Simulation summary

Within PW91, a Ge$_{\mathrm{Si}}$ center in ZrCuSiAs (P4/nmm) (doped with 25% germanium, biaxially strained by +2% in the ordered crystal's own (001) plane) is found to have a density of states N(E) averaged over approximately E$_F$ ± 0.4 eV of 0.212 states/eV per atom.
A v$_{\mathrm{Cu}}^{0}$ center in CuO (P4$_2$/mmc) (32 atoms/cell) was studied in PBE, where its density of states N(E) averaged over approximately E$_F$ ± 0.4 eV equals 0.547 states/eV per atom.
Within PBE+D4, a v$_{\mathrm{N}}^{0}$ center in B1 InN (32 atoms/cell) is found to have a density of states N(E) averaged over approximately E$_F$ ± 0.4 eV of 0.085 states/eV per atom.
Within SCAN, CaCuP (P6$_3$/mmc) (remark: doubtful) is found to have a density of states N(E) averaged over approximately E$_F$ ± 0.4 eV of 0.075 states/eV per atom.
A neutral Pb interstitial in Au4PbBi (F-43m) (24-atom cell) was studied in PBE+D3(BJ), where its density of states N(E) averaged over approximately E$_F$ ± 0.4 eV equals 0.305 states/eV per atom.
Within PBE, a Cr$_{\mathrm{Fe}}$ center in V$_2$MnFe (P4/mmm) (doped with 25% chromium) is found to have a density of states N(E) averaged over approximately E$_F$ ± 0.4 eV of 0.756 states/eV per atom, a spin polarization near E$_F$ of 14.72 %, a net spin magnetic moment per cell of 0.675 Bohr magnetons and a maximum spin magnetic moment on a single atom of 0.425 Bohr magnetons.
A Hg$_{\mathrm{Al}}$ center (next to 3 Ni) in NiCuAl$_4$ (P3m1) (site fraction 1/16) was studied in LDA, where its density of states N(E) averaged over approximately E$_F$ ± 0.4 eV equals 0.377 states/eV per atom.
A v$_{\mathrm{Si}}^{0}$ center (next to 3 Mo, 5 Si and 2 W) in ordered Mo$_{0.5}$W$_{0.5}$Si$_2$ (Cmmm) (36 atoms/cell) was studied in r2SCAN+rVV10, where its density of states N(E) averaged over approximately E$_F$ ± 0.4 eV equals 0.293 states/eV per atom.
Within r²SCAN, a Pt$_{\mathrm{Al}}^{0}$ center in W$_2$PtCuAl$_8$ (P4/mmm) (24 atoms/cell) is found to have a density of states N(E) averaged over approximately E$_F$ ± 0.4 eV of 0.316 states/eV per atom.
A Mn$_{\mathrm{Cu}}$ center in AlCu (P6$_3$/mmc) (site fraction 1/18) was studied in PBEsol (remark: doubtful), where its density of states N(E) averaged over approximately E$_F$ ± 0.4 eV equals 0.248 states/eV per atom.
A Pd$_{\mathrm{Pt}}$ center in CoPtSi$_2$ (Pmn2$_1$) (site fraction 1/8) was studied in PBEsol, where its density of states N(E) averaged over approximately E$_F$ ± 0.4 eV equals 0.262 states/eV per atom.
Within PBE, Ga substituting for Al (site 1 of 4) in Al4HfZrC5 (Cm) (1 in 12) is found to have a density of states N(E) averaged over approximately E$_F$ ± 0.4 eV of 0.153 states/eV per atom.